Calculated properties

Al2Ba [Fd-3m, #227] / DFT (r2SCAN) / lowest optical phonon at the zone centre (negative if imaginary): 97.84 cm⁻¹
NiAs-type nickel(II) telluride, uniaxial [0001] strain of -2% / DFT-PBEsol / lowest optical phonon at the zone centre (negative if imaginary): 94.19 cm⁻¹
kesterite CZGSe / PET-OMat-S+D3(BJ) (machine-learned potential) / lowest optical phonon at the zone centre (negative if imaginary): 53.77 cm⁻¹
ScInN2 [P3m1], +1.5% biaxial strain in the (0001) plane, other dimensions held / DFT-PBEsol / lowest optical phonon at the zone centre (negative if imaginary): 124.7 cm⁻¹ / mean electronic relative permittivity: 7.120
BiSbSe3, sheet, -2% biaxial strain in its plane / PET-MAD-S 1.6 (machine-learned potential) / lowest optical phonon at the zone centre (negative if imaginary): 41.68 cm⁻¹
SnCdSSe, sheet, -0.8% biaxial strain in its plane / DFT (LDA) / lowest optical phonon at the zone centre (negative if imaginary): 56.18 cm⁻¹
ordered Ge0.125Si0.875 [P-43m, #215], -2.25% isotropic strain within the (001) plane / DFT-PBEsol / lowest optical phonon at the zone centre (negative if imaginary): 98.97 cm⁻¹
wolframite-type scandium tantalate [P2/c, #13] / PET-MAD-S 1.6+D3(BJ) (machine-learned potential) / lowest optical phonon at the zone centre (negative if imaginary): 112.0 cm⁻¹
AlB2-type tantalum diboride [P6/mmm, #191], +2.25% shear, axes [11-20] and [1-100] / PET-MAD-S 1.6 (machine-learned potential) / lowest optical phonon at the zone centre (negative if imaginary): 405.6 cm⁻¹
ordered In0.5Ga0.5P0.5Sb0.5 [Pmm2, #25] / MACE-MPA-0 (machine-learned potential) / lowest optical phonon at the zone centre (negative if imaginary): 62.42 cm⁻¹
MgSnGe2N4 [Cm] / PET-MAD-S 1.6 (machine-learned potential) / lowest optical phonon at the zone centre (negative if imaginary): -100.9 cm⁻¹
half-Heusler yttrium platinum bismuthide / optB88-vdW / lowest optical phonon at the zone centre (negative if imaginary): 114.6 cm⁻¹
SrTiO3 [P4mm], at 6 GPa / DFT-PBEsol / lowest optical phonon at the zone centre (negative if imaginary): 87.25 cm⁻¹ / mean electronic relative permittivity: 6.307 / long-wavelength refractive index (mean over directions): 2.511 / birefringence (extraordinary less ordinary index): 0.000 [experimental value: SrTiO3 (Pm-3m) at ambient pressure: electronic permittivity = 6.1 (from refractive index squared); SrTiO3 (cubic, Pm-3m) at ambient pressure: refractive index = 2.4082 (at 589 nm); SrTiO3 (phase not stated) at ambient pressure: size of the birefringence = 0.001 (single crystal, 99% 18O-substituted, ferroelectric, approximate low-temperature maximum, zero field, rotating analyzer)]
ordered Al0.25Ga0.75P [P-43m, #215], +1.5% isotropic strain within the (001) plane / GFN1-xTB (tight binding) / lowest optical phonon at the zone centre (negative if imaginary): 91.25 cm⁻¹
Al2Au2SrK [Cm, #8] / PET-OMat-S (machine-learned potential) / lowest optical phonon at the zone centre (negative if imaginary): 46.15 cm⁻¹
MnAgO2 [P6_3/mmc, #194] / DFT-PBE / lowest optical phonon at the zone centre (negative if imaginary): 40.01 cm⁻¹